We ran ωB97M-V//r2SCAN+rVV10 on the reaction [C6H5N]H* + Y(MeCp)3 → [C6H5N]Y(MeCp)2* + MeCpH (Y(MeCp)3 = tris(methylcyclopentadienyl)yttrium) at a full inhibitor layer of aniline (bound by aniline + OH* → C6H6N* + H2O; 4.2 per nm²) on amorphous HfO2 with 6.7 OH per nm² (1.19 nm² cell) (remark: not checked against measurements; from a constrained structure, not a true saddle; one patch of a glass that a learned potential made) and found that its transition-state energy (relative to the separated reactants) is 2.70 eV and its activation barrier (from the adsorbed state) is 3.73 eV. We ran optB88-vdW//r2SCAN+rVV10 on the reaction SiH2(NEt2)2 → C8H21N2Si* + H* (by C-H scission; SiH2(NEt2)2 = bis(diethylamino)silane) at a full inhibitor layer of butanethiol (bound by BuSH → C4H9S* + ½ H2; 5.7 per nm²) on bare Ru(0001) (1.57 nm² cell) (remark: not checked against measurements; a higher saddle may lie on the way; an unconfirmed saddle; the inhibitors move aside, over an unknown barrier) and found that its transition-state energy (relative to the separated reactants) is 2.40 eV, its activation barrier (from the adsorbed state) is 3.22 eV and its shift of the transition-state energy by the inhibitor (inhibited less uninhibited surface, each at its best site) is 5.21 eV. We ran rev-vdW-DF2//r2SCAN+rVV10 on the reaction [C6H5O]* + MoCl5 → Cl* + [C6H5O]MoCl4* at a full inhibitor layer of phenol (bound by phenol → C6H5O* + ½ H2; 2.7 per nm²) on bare W(110) (1.48 nm² cell) (remark: not checked against measurements) and found that its transition-state energy (relative to the separated reactants) is -1.64 eV and its reaction energy (from the separated reactants to the adsorbed products) is -3.10 eV.